TmPt2Si2 [I4/mmm], (001) surface, ending in Tm over Si and, on the other side, ending in Si over 2 Pt
functional: r2SCAN meta-GGA
mean surface energy γ: 1.73 J m-2
mean tensile surface stress τ (in-plane average): 0.0 N/m

Ga₇Te₁₀ [R32], (011̄2) surface, terminated by 2 Te over 2 Ga, from the bulk band edges
functional: HSE06 hybrid DFT
ionization potential: 5.55 eV

CuGeAsS [R3m], antimony atom occupying a germanium lattice site, defect formation energy minimized over growth conditions
functional: r2SCAN with HSE06 band edges
remark: further charges may be stable
ΔHf (EF = E_VBM + Eg/2): 0.96 eV

Heusler Pd₂TiSn [Fm3̄m], (111) surface, terminated by Pd over Sn
functional: r2SCAN meta-GGA
work function: 4.02 eV

Y₄P₂Te [R3̄m]
functional: r2SCAN+rVV10
layer exfoliation energy: 118.8 meV Å⁻²
exfoliation energy per atom: 237 meV atom⁻¹
single-layer electronic density of states at the Fermi energy: 0.55 per eV per atom
work function of the layer: 3.49 eV
single-layer total magnetization: 2.3 μB per formula unit

SrMo₃O₆(PO₄)₂ [P2₁/m], (001) surface, terminated by O over O and O
functional: r2SCAN+U
isotropic part of the surface stress tensor (positive for tension): 1.2 N/m

Mg4Nb2O9 [P-3c1], Mg vacancy, site 4d at 1/3 2/3 0.02
functional: HSE06 hybrid DFT
(2+/+) defect level above the top of the valence band: 0.74 eV
(2+/+) defect level below the bottom of the conduction band: 4.53 eV

beta-silicon nitride, missing silicon atom
functional: HSE06 hybrid DFT
remark: v_Si(-4) may not be converged; v_Si can rearrange into a lower defect
total spin moment for q = -4: 0 Bohr magnetons

Ba2LaAg5S6 [C2/m], K on Ba's site
functional: r2SCAN with HSE06 band edges
(0/−) defect level above the top of the valence band: 0.06 eV
(0/−) defect level below the bottom of the conduction band: 2.19 eV

BaV₃O₈ [P2₁/m]
functional: r2SCAN+U
V–O nearest-neighbor distance: 1.63 Å
Ba–O nearest-neighbor distance: 2.65 Å

4H-silicon carbide, silicon on the carbon site adjacent to an oxygen atom occupying a carbon lattice site
functional: HSE06 hybrid DFT
total spin moment for q = +2: 0 Bohr magnetons
total spin moment for q = 0: 0 Bohr magnetons

Ta₆Zn₇ [R3̄m], (101̄1) surface, terminated by a half-occupied layer of Ta over 2 Zn
functional: r2SCAN meta-GGA
work function: 4.48 eV